Simulation summary

ethanol vapor adsorbed on unpassivated Ru(0001), non-dissociative adsorption, θ = 0.99 nm⁻² | r2SCAN+rVV10 | total Bader charge summed over the adsorbate atoms, net of nuclear charge 0.02 e | ΔWF on adsorption -0.94 eV
CH3NCH* dissociation to CH3NC* + H* at the (111) surface of molybdenum | r2SCAN+rVV10//rev-vdW-DF2 (remark: not checked against measurements) | reaction energy relative to isolated adsorbed species, without coadsorbate interactions -0.42 eV
Ir(111) with 3.9 O per nm² on its terrace, etch step *IrO2 + *O → IrO3(g) (the Ir is an adatom, and takes O from the terrace), 1.02 nm² cell | transition-state theory on r2SCAN+rVV10 (remark: not checked against measurements; a higher saddle may lie on the way; its electronic state is in doubt; the products lie above the transition state) | lg(k/s⁻¹) for passage over the barrier at 25 °C -5.7 | lg(k/s⁻¹) for passage over the barrier at 250 °C 2.4 | lg(k/s⁻¹) for passage over the barrier at 600 °C 6.7
hydroxylated (-111) surface of monoclinic HfO2, bearing 2.3 terminal and 2.3 bridging OH groups per square nanometre, reaction O-H* + SiH3(NSi2H6) → O-SiH3* + disilazane (first ligand exchange), surface supercell of 1.31 nm² | r2SCAN+rVV10 (remark: this method missed its lab check on barriers; other bonds change too) | transition-state energy relative to the separated reactants -0.67 eV | backward barrier from the adsorbed products 0.35 eV | overall reaction barrier, maximum energy rise from any state to a subsequent state, including product desorption 0.47 eV
amorphous form of Ga2O3, H atom (neighbours Ga at 1.56 Å (which has 3 O), Ga at 1.92 Å (4 O); nearest O at 2.20 and 2.56 Å) at an O vacancy holding two H (charge +2; as one H on metal and a hydroxyl; the missing O was bonded to 4 Ga; nearest metals Ga at 1.8 Å, Ga at 2.1 Å, Ga at 2.2 Å, Ga at 2.4 Å and Ga at 3.3 Å) | r2SCAN (remark: such values missed their lab check, which had only other elements; a learned potential made the glass) | ²H QCC (C_Q) 0.083 MHz | EFG tensor asymmetry 0.33
Ta (space group Im-3m, No. 229), under uniaxial strain perpendicular to (111), in-plane lattice parameters fixed | r2SCAN (remark: past the first instability in r2SCAN) | Cauchy stress at 45% tensile strain 36.6 GPa | Cauchy stress at 48% tensile strain 36.4 GPa | Cauchy stress at 51% tensile strain 36.1 GPa | Cauchy stress at 54% tensile strain 35.7 GPa
platinum cluster containing 5 atoms, supported on tungsten(110), lowest-lying isomer found, unreacted with the support | PBEsol (remark: the same calculation in r2SCAN+rVV10 missed its lab check; the program warned about an electronic state) | binding energy per atom relative to free atoms (positive = bound) 7.29 eV
β-Si3N4(0001) with 6.0 OH and 6.0 NH per nm², reaction O-H* + Hf(NMe2)4 → O-Hf(NMe2)3* + HNMe2 (Hf(NMe2)4 = tetrakis(dimethylamido)hafnium) at a full inhibitor layer of (dimethylamino)trimethylsilane (bound by SiMe3(NMe2) + H* → SiC3H9* + C2H7N; 2.0 per nm²), 1.50 nm² cell, gas at 10 Pa | transition-state theory on HSE06-D3(BJ)//r2SCAN+rVV10 (remark: not checked against measurements; from a constrained structure, not a true saddle; the slab has a lower form; with estimated vibrations) | activation energy of the reaction from the adsorbed state, from the local Arrhenius slope at 250 °C 1.27 eV | log10 k_fwd (k_fwd in s⁻¹, adsorbed reactant) at 250 °C 0.1 | log10 k_r (reverse reaction, k_r in s⁻¹) at 250 °C 11.4 | log10 of the reactive sticking probability at 250 °C -14.3
clean Cu(111) surface, reaction [C6H6N]* + Hf(NO3)4 → NO3* + [C6H6N]Hf(NO3)3 at a full inhibitor layer of aniline (bound by aniline → C6H6N* + ½ H2; 5.4 per nm²), less one molecule per cell,, 1.48 nm² surface unit cell, gas-phase pressure of 10 Pa | transition-state theory on rev-vdW-DF2//r2SCAN+rVV10 (remark: not checked against measurements; a higher saddle may lie on the way; a surface atom is drawn up, over an unknown barrier; an unconfirmed saddle; with estimated vibrations) | log10 of the site-normalised net rate (s⁻¹) at 150 °C, parallel reactions not considered -29.5 | log10 of the site-normalised net rate (s⁻¹) at 250 °C, parallel reactions not considered -24.1 | log10 of the site-normalised net rate (s⁻¹) at 350 °C, parallel reactions not considered -20.3
substitutional O on an As site near the Al2O3/In0.5Ga0.5As(001) interface with As-terminated In0.5Ga0.5As, 4.4 Å deep in In0.5Ga0.5As, interface 1, top As-terminated In0.5Ga0.5As(001)/Al2O3 interface | r2SCAN (remark: one site in one model; one charge is only metastable; includes a wider rearrangement of the stack; the same calculation in HSE06 missed its lab check) | (+1/-1) charge transition level above the VBM of In0.5Ga0.5As 0.24 eV
Si-O cleavage by aqueous HF/HCl in a Si(OSiH3)(OH)2-OSiH3 cluster representing SiO2, 1 M pre-complexed etchant, +3 explicit H2O, associative route, alternative to the lowest route found | PBE0-D3(BJ)/SMD//B3LYP-D4 (remark: this method missed its lab check) | Gibbs free energy of activation ΔG‡ at 25 °C for the greatest climb from the reactants or any previously reached minimum 67.6 kJ mol⁻¹
an interstitial O2 molecule in amorphous InGaZnO4 of low density (4.75 g/cm³), charge -2, as a peroxide ion, with O bonded to In at 2.25 Å, In at 2.27 Å, and O bonded to Zn at 2.01 Å, In at 2.15 Å | r2SCAN (remark: a learned potential made the glass; in a larger cell the conduction band may take its electrons) | r(O–O) 1.479 Å | highest harmonic frequency from a partial Hessian of the defect atoms only 871 cm^-1 | average Bader charge of those O atoms -0.69 e
short-circuited TaN(111)/Pca2_1-HfO2(001)/TaN(111) heterostructure with each electrode terminated by its N plane, 8 cation layers, rock-salt TaN strained to match the film, abrupt interfaces, single domain, polarization referenced to cubic fluorite | LDA on r2SCAN+rVV10 geometries (remark: not checked against measurements; an electrode reconstructed) | internal electric field along the film normal (positive along the polarization) 8.0 MV/cm
α-Al2O3 (space group R-3c, No. 167), O-site vacancy (V_O), minimum-energy configuration at every charge state | DD-r2SCAN (remark: the supercell may bias an open shell's anisotropy; not checked against measurements) | lowest eigenvalue of the elastic dipole tensor in charge state +1, with the Fermi level at the VBM (positive for lattice expansion) -2.6 eV | middle eigenvalue of the elastic dipole tensor, charge state +1, E_F at the valence band maximum (positive for lattice expansion) -0.8 eV | largest elastic dipole eigenvalue at charge +1, Fermi energy at the valence-band maximum (positive if the lattice expands) 6.4 eV
SnF2(NH2) + NH2 dissociation channel of the isolated SnF2(NH2)2 molecule | CCSD(T)//ωB97X-D3(BJ) (remark: not checked against measurements) | D_0 3.18 eV
a-InZnO (In:Zn = 1:1), O atom (bonded to 2 In and 2 Zn; 2.96 Å from the defect) at interstitial H (charge -1; as a hydroxyl; nearest metals Zn at 2.2 Å, Zn at 2.4 Å, In at 2.6 Å, In at 2.6 Å and In at 2.7 Å) | r2SCAN (remark: not checked against measurements; a learned potential made the glass; metals trap two of the electrons, and in HSE06 such forms are almost never as stable as charge +1; includes a lasting rearrangement of the glass; without the cell's charged background, about 0.2 eV higher per unit of positive charge; with the core hole its sign may differ) | initial-state O 1s core-level binding energy shift relative to the O average in the defect-free film -0.08 eV | initial-state O 1s core-level shift (CLS) from the same atom's binding energy in the pristine structure -0.10 eV
interstitial H in amorphous In-Zn oxide (In:Zn = 1:2), 156-atom sample no. 4 | DD-PBE0 (remark: a learned potential made the glass; not checked against measurements) | depth of the (+1/-1) level below the conduction band edge with each charge state at its most stable site and only the hydride counted at -1 -0.83 eV | trap depth below E_C of the (+1/-1) level, with the energetically preferred site taken for each charge -0.53 eV
gas-phase DI process e⁻ + MoCl4(OH) → 2e⁻ + MoCl4⁺ + OH | r2SCAN-D4//ωB97X-D3(BJ) (remark: not checked against measurements) | 0 K thermochemical threshold energy 11.27 eV
amorphous 2:1:3 indium-gallium-zinc oxide, O atom (bonded to 3 In and 1 Ga; 3.55 Å from the defect) at an O vacancy holding two H (charge +2; as one H on metal and a hydroxyl; the missing O was bonded to 1 In and 2 Zn; nearest metals Zn at 1.9 Å, In at 2.2 Å, Zn at 2.4 Å, In at 3.1 Å and Zn at 3.6 Å) | HSE06 on r2SCAN geometries (remark: such values missed their lab check; a learned potential made the glass) | C_Q (e²qQ/h) of ¹⁷O -3.45 MHz
the gas-phase ion-pair formation e⁻ + SnMe3(iPr) → SnMe3⁻ + iPr⁺ + e⁻ | ωB97M-V//ωB97X-D3(BJ) (remark: not checked against measurements) | 0 K thermochemical threshold energy 8.33 eV
tetragonal (P42/nmc) Hf0.5Zr0.5O2:Ca with Ca at a cation-site fraction of 3.12% and compensating V_O at an O-site fraction of 1.56%, zero stress, one Zr16Hf15CaO63 special quasirandom structure (SQS) | PBEsol (remark: not checked against measurements) | ε_∞ (mean) 5.32
gaseous CF3C≡CH, name: 3,3,3-trifluoropropyne | PBE0-D3(BJ)//ωB97X-D3(BJ) (remark: this method's mean absolute error is over its lab check's limit; the ion is at best metastable) | adiabatic EA -0.02 eV
clean TiN(100) surface, C atom (bonded to 2 O and C) of intact adsorbed EtCOOH, surface coverage 0.86 nm⁻² | r2SCAN+rVV10 (remark: at best metastable, as a reacted form is lower) | C-O bond length (min) 1.23 Å | longest C-O bond distance 1.31 Å | d(C–C) 1.50 Å | height above the topmost non-hydrogen atom of the adsorbate-free surface 3.0 Å
amorphous Ga-Zn oxide (Ga:Zn = 5:1), Ga atom (neighbours O at 1.78, 1.85, 1.85 and 1.88 Å; nearest metal Zn at 2.99 Å; 3.89 Å from the defect) at an O vacancy (charge +1; the missing O was bonded to 3 Ga; nearest metals Ga at 1.6 Å, Ga at 2.0 Å, Ga at 2.1 Å, Zn at 3.1 Å and Ga at 3.1 Å) | LAK on r2SCAN geometries (remark: not checked against measurements; a learned potential made the glass; the isotropic part lacks core polarization; this form is never the stable one in HSE06) | isotropic hyperfine parameter for ⁶⁹Ga 46.8 MHz | gallium-69 principal hyperfine value of least magnitude 44.9 MHz | gallium-69 principal hyperfine parameter A of intermediate magnitude 45.4 MHz | ⁶⁹Ga hyperfine tensor eigenvalue of greatest magnitude 49.9 MHz